First-principles data

With DD-r2SCAN, we obtain for a defect pair of a N interstitial and substitutional Ge in elemental silicon (total spin moment of 1 μB in the 0 charge state and 0 μB in the -1 charge state, with a metastable structure in the -1 charge state) (remark: such barriers missed their lab check, and real ones can be far lower) a classical capture barrier from the configuration-coordinate curves (electron capture at charge 0) of 0.01 eV, a Marcus capture barrier (electron capture at charge 0) of 0.01 eV and a Marcus capture barrier (hole capture at charge -1) of 1.01 eV.
With HISS, we obtain for C on O's site in monoclinic ZrO2 in P21/c (on the O site with 3 Zr neighbours at a mean 2.09 Å, net spin 2 μB at charge +2 and 1 μB at charge +1, in a metastable form at charge +2) (remark: one charge is never the lowest (negative U); such barriers missed their lab check, and real ones can be far lower) a classical capture barrier from the configuration-coordinate curves (electron capture at charge +2) of 0.82 eV and a Marcus capture barrier (electron capture at charge +2) of 0.66 eV.
Calculations on a Sb-for-Y substitution in bixbyite yttrium(III) oxide (on Y bonded to 6 O at 2.28 Å on average, magnetization 0 μB per cell at charge -2 and 1 μB per cell at charge -3) with DD-r2SCAN (remark: a lower electronic state was found; it has rearranged away from the named sites; one charge is never the lowest (negative U); one vibration describes it poorly; such barriers missed their lab check, and real ones can be far lower) yield a classical capture barrier from the configuration-coordinate curves (electron capture at charge -2) of 0.29 eV.
Calculations on a defect pair of an O self-interstitial and an Al-for-Ga substitution in indium gallium zinc oxide in P2/m, No. 10 (ordered-cation model, N↑ − N↓ equivalent to 1 μB at q = -1 and 0 μB at q = -2, q = -2 not in its lowest-energy configuration but a metastable one) with HISS (remark: one charge is never the lowest (negative U); the pair isn't bound at some charges; one vibration describes it poorly; from an extrapolated curve; such barriers missed their lab check, and real ones can be far lower) yield a classical capture barrier from the configuration-coordinate curves (hole capture at charge -2) of 1.00 eV.